HSE06 (relaxed in HSE06) run on O-site Cl dopant in amorphous InGaZnO (In/Ga/Zn = 2/3/1) (remark: a learned potential made the glass; not checked against measurements; some of its traps are shallow in r2SCAN, and may ionise in a larger cell) finished: standard deviation of the (+1/-1) charge transition level over sites = 0.41 eV
HSE06 (relaxed in HSE06) run on an O vacancy holding two H in amorphous InGaZnO4 of low density (4.75 g/cm³) (remark: a learned potential made the glass; not checked against measurements; the RPA puts such levels lower in energy) finished: standard deviation of the (+2/0) charge transition level over sites = 0.25 eV, SD of the (+2/0) CTL over sites, with any downhill hop taken in both charge states = 0.20 eV
DFT (r2SCAN) run on V_O in a-In-Ga-Zn-O (In:Ga:Zn = 2:1:2) (remark: a learned potential made the glass; not checked against measurements; the RPA puts such levels lower in energy; leaves out sites that trap nothing; some of its traps are shallow in r2SCAN, and may ionise in a larger cell) finished: standard deviation of the (+2/0) charge transition level over sites = 0.39 eV, SD of the (+2/0) CTL over sites, with any downhill hop taken in both charge states = 0.38 eV, standard deviation among sites of the +2/0 charge transition level, both charge states confined to one site = 0.28 eV
DD-PBE0 run on hydrogen interstitial (H_i) in amorphous Ga-Zn oxide with Ga:Zn = 1:5 (remark: a learned potential made the glass; not checked against measurements) finished: std. dev. among sites of the +1/-1 transition energy level (only hydride sites kept for q = -1) = 0.22 eV
DFT (r2SCAN) run on interstitial H in a non-crystalline In-Ga-Zn mixed oxide (In:Ga:Zn = 3:1:1 by moles of metal) (remark: a learned potential made the glass; not checked against measurements; the RPA puts such levels lower in energy; some of its traps are shallow in r2SCAN, and may ionise in a larger cell) finished: standard deviation of the (+1/-1) charge transition level over sites = 0.19 eV, SD of the (+1/-1) CTL over sites, with any downhill hop taken in both charge states = 0.19 eV
DD-PBE0 run on O-site F dopant in amorphous InGaZnO (In/Ga/Zn = 3/2/1) (remark: a learned potential made the glass; not checked against measurements; some of its traps are shallow in r2SCAN, and may ionise in a larger cell) finished: standard deviation of the (+1/-1) charge transition level over sites = 0.29 eV
hybrid DFT (HSE06) run on interstitial H in amorphous In-Ga-Zn oxide (In:Ga:Zn = 3:1:2) (remark: a learned potential made the glass; not checked against measurements; the RPA puts such levels lower in energy) finished: std. dev. among sites of the +1/-1 transition energy level (only hydride sites kept for q = -1) = 0.21 eV
DD-PBE0 run on two H trapped at one O vacancy in amorphous In–Ga–Zn–O with an In:Ga:Zn cation ratio of 1:2:1 (remark: a learned potential made the glass; not checked against measurements) finished: standard deviation of the (+2/0) charge transition level over sites = 0.18 eV, SD of the (+2/0) CTL over sites, with any downhill hop taken in both charge states = 0.23 eV
DFT (r2SCAN) run on O vacancy with two H inside, in amorphous InGaO (cation ratio In:Ga = 1:1) (remark: a learned potential made the glass; not checked against measurements; the RPA puts such levels lower in energy) finished: standard deviation of the (+2/0) charge transition level over sites = 0.20 eV, SD of the (+2/0) CTL over sites, with any downhill hop taken in both charge states = 0.25 eV
hybrid DFT (HSE06) run on interstitial H in amorphous In-Ga-Zn oxide (In:Ga:Zn = 5:1:3) (remark: a learned potential made the glass; not checked against measurements; the RPA puts such levels lower in energy) finished: std. dev. among sites of the +1/-1 transition energy level (only hydride sites kept for q = -1) = 0.19 eV
HISS run on V_O in a-In-Ga-Zn-O (In:Ga:Zn = 5:1:6) (remark: a learned potential made the glass; not checked against measurements; leaves out sites that trap nothing; some of its traps are shallow in r2SCAN, and may ionise in a larger cell) finished: standard deviation of the (+2/0) charge transition level over sites = 0.38 eV, SD of the (+2/0) CTL over sites, with any downhill hop taken in both charge states = 0.39 eV, standard deviation among sites of the +2/0 charge transition level, both charge states confined to one site = 0.35 eV
HISS run on O-site N in amorphous In-Zn mixed oxide ([In]:[Zn] = 5:1) (remark: a learned potential made the glass; not checked against measurements, and a related check on crystals missed) finished: standard deviation of the (+1/-1) charge transition level over sites = 0.33 eV, RMS deviation of E(+1/-1) − EV from its site average = 0.41 eV
HSE06 (relaxed in HSE06) run on an O vacancy holding one H in amorphous In-Ga oxide (In:Ga = 2:1) (remark: a learned potential made the glass; not checked against measurements; the RPA puts such levels lower in energy; leaves out sites that trap nothing; some of its traps are shallow in r2SCAN, and may ionise in a larger cell) finished: standard deviation of the (+1/-1) charge transition level over sites = 0.25 eV, SD of the (+1/-1) CTL over sites, with any downhill hop taken in both charge states = 0.26 eV
DFT (r2SCAN) run on H_O (one H on an O site) in amorphous In-Ga-Zn oxide with In:Ga:Zn = 1:4:1 (remark: a learned potential made the glass; not checked against measurements; the RPA puts such levels lower in energy; some of its traps are shallow in r2SCAN, and may ionise in a larger cell) finished: standard deviation of the (+1/-1) charge transition level over sites = 0.24 eV, SD of the (+1/-1) CTL over sites, with any downhill hop taken in both charge states = 0.23 eV
DFT (r2SCAN) run on O-site N dopant in amorphous InGaZnO (In/Ga/Zn = 2/1/1) (remark: a learned potential made the glass; not checked against measurements, and a related check on crystals missed) finished: standard deviation of the (+1/-1) charge transition level over sites = 0.22 eV, RMS deviation of E(+1/-1) − EV from its site average = 0.22 eV
HISS run on O-site Cl dopant in amorphous InGaZnO (In/Ga/Zn = 2/2/1) (remark: a learned potential made the glass; not checked against measurements; some of its traps are shallow in r2SCAN, and may ionise in a larger cell) finished: standard deviation of the (+1/-1) charge transition level over sites = 0.26 eV
DFT (r2SCAN) run on O-site N in amorphous In-Zn mixed oxide ([In]:[Zn] = 2:1) (remark: a learned potential made the glass; not checked against measurements, and a related check on crystals missed; a single hole may be bound too weakly) finished: standard deviation of the (+1/0) charge transition level over sites = 0.44 eV, standard deviation of the (0/-1) charge transition level over sites = 0.27 eV, RMS deviation of E(+1/0) − EV from its site average = 0.43 eV, RMS deviation of E(0/-1) − EV from its site average = 0.25 eV
HISS run on O-site N dopant in amorphous InGaZnO (In/Ga/Zn = 10/1/1) (remark: a learned potential made the glass; not checked against measurements, and a related check on crystals missed) finished: standard deviation of the (+1/-1) charge transition level over sites = 0.30 eV, RMS deviation of E(+1/-1) − EV from its site average = 0.31 eV
hybrid DFT (HSE06) run on Cl on O's site in amorphous Ga2O3 (remark: a learned potential made the glass; not checked against measurements) finished: standard deviation of the (+1/-1) charge transition level over sites = 0.19 eV
HISS run on V_O in amorphous In-Zn-O (In:Zn = 1:1 at. ratio) (remark: a learned potential made the glass; not checked against measurements; leaves out sites that trap nothing; some of its traps are shallow in r2SCAN, and may ionise in a larger cell) finished: standard deviation of the (+2/0) charge transition level over sites = 0.43 eV, SD of the (+2/0) CTL over sites, with any downhill hop taken in both charge states = 0.37 eV, standard deviation among sites of the +2/0 charge transition level, both charge states confined to one site = 0.31 eV